compound, space group, functional, remark, relative total energy (I4/mmm phase taken as zero) [meV atom⁻¹]
SrNi2Ga2, P4/nmm, optB88-vdW, doubtful: it includes the strain energy of another functional's geometry, -4.37